Computed values

VCoGe<sub>2</sub> in P4/nmm
functional: SevenNet-0 (machine-learned potential)
remark: doubtful: it relaxed to a cell whose proportions differ from the given one's by over 8%
Voigt–Reuss–Hill shear modulus: 26.52 GPa
aggregate Young's modulus Y (VRH): 74.68 GPa
C<sub>11</sub>: 171.1 GPa
C<sub>12</sub>: 151.3 GPa
C<sub>13</sub>: 109.5 GPa
C<sub>33</sub>: 152.7 GPa

Nb4Mn2Ir4NiPtAl4 in I-42m
functional: MACE-MPA-0 (machine-learned potential)
C<sub>44</sub>: 99.84 GPa
Voigt-Reuss-Hill Poisson ratio ν<sub>VRH</sub>: 0.350
longitudinal acoustic velocity (polycrystalline average): 5.294 km/s
isotropic aggregate V<sub>S</sub>: 2.540 km/s
θ<sub>D</sub> from the mean sound velocity: 347.0 K